1. dissociative electron capture by gaseous C2F3Br to give CF2CBr + F⁻, parent molecule: bromotrifluoroethylene: CCSD(T)//ωB97X-D3(BJ) (remark: not checked against measurements) thermochemical threshold energy at 0 K 1.63 eV
2. gas-phase dissociative ionization e⁻ + MoCl2(OEt) → MoCl(OEt)⁺ + Cl + 2 e⁻: CCSD(T)//ωB97X-D3(BJ) (remark: not checked against measurements) thermochemical threshold energy at 0 K 11.45 eV
3. gas-phase dissociative electron attachment e⁻ + Ru(acac)2 → Ru(acac) + acac⁻, acac: acetylacetonato: PBE0-D3(BJ)//ωB97X-D3(BJ) (remark: not checked against measurements; a ground state's spin is unsure) thermochemical threshold energy at 0 K 1.85 eV
4. electron-impact fragmentation of GeClBr2 gas into the cation GeBr2⁺ and the atomic anion Cl⁻: CCSD(T)//ωB97X-D3(BJ) (remark: not checked against measurements) thermochemical threshold energy at 0 K 8.12 eV
5. the gas-phase dissociative ionization e⁻ + RuBr3 → RuBr2⁺ + Br + 2 e⁻: B2GP-PLYP-D3(BJ)//ωB97X-D3(BJ) (remark: not checked against measurements; a ground state's spin is unsure) thermochemical threshold energy at 0 K 11.31 eV
6. gas-phase dissociative electron attachment e⁻ + InBr3(PMe3) → InBr3⁻ + PMe3: r2SCAN-D4//ωB97X-D3(BJ) (remark: not checked against measurements) thermochemical threshold energy at 0 K -1.06 eV
7. electron-induced ion-pair dissociation of gaseous Ru(CO)(N2) into N2⁺ and Ru(CO)⁻: B2GP-PLYP-D3(BJ)//ωB97X-D3(BJ) (remark: not checked against measurements; spin-contaminated) thermochemical threshold energy at 0 K 15.41 eV
8. gas-phase dissociative electron attachment e⁻ + Si(vinyl)Cl3 → Si(vinyl)Cl2 + Cl⁻: B2GP-PLYP-D3(BJ)//ωB97X-D3(BJ) (remark: not checked against measurements) thermochemical threshold energy at 0 K 1.17 eV
9. gas-phase dissociative electron attachment e⁻ + Si(vinyl)Cl → SiCl + C2H3⁻: CCSD(T)//ωB97X-D3(BJ) (remark: not checked against measurements) thermochemical threshold energy at 0 K 2.92 eV
10. gas-phase dissociative electron attachment e⁻ + HfCpH → HfH⁻ + Cp: B2GP-PLYP-D3(BJ)//ωB97X-D3(BJ) (remark: not checked against measurements; a ground state's spin is unsure; a structure keeps a stray imaginary mode) thermochemical threshold energy at 0 K 4.46 eV
11. electron-induced dipolar dissociation of gaseous LaI2(OH) into LaI2⁺ and OH⁻: PBE0-D3(BJ)//ωB97X-D3(BJ) (remark: not checked against measurements) thermochemical threshold energy at 0 K 9.70 eV
12. gas-phase EI fragmentation BHF + e⁻ → [BF]⁺ + H + 2e⁻: r2SCAN-D4//ωB97X-D3(BJ) (remark: not checked against measurements) thermochemical threshold energy at 0 K 13.06 eV
13. the gas-phase dissociative electron attachment e⁻ + ClO2F → ClO2 + F⁻: ωB97M-V//ωB97X-D3(BJ) (remark: not checked against measurements) thermochemical threshold energy at 0 K -1.21 eV
14. the gas-phase dissociative electron attachment e⁻ + CF3CO → CF2CO + F⁻, parent molecule: trifluoroacetyl radical: B2GP-PLYP-D3(BJ)//ωB97X-D3(BJ) (remark: not checked against measurements) thermochemical threshold energy at 0 K 0.45 eV
15. electron-impact ion-pair formation of Ta⁺ and O⁻ from gas-phase TaO: CCSD(T)//ωB97X-D3(BJ) (remark: not checked against measurements; some of this molecule's thresholds have a large triples correction; an atom's spin-orbit lowering may be too small) thermochemical threshold energy at 0 K 14.23 eV
16. gas-phase EI fragmentation pathway TaF3Cl + e⁻ → TaF3 + Cl⁺ + 2e⁻: B2GP-PLYP-D3(BJ)//ωB97X-D3(BJ) (remark: not checked against measurements) thermochemical threshold energy at 0 K 17.02 eV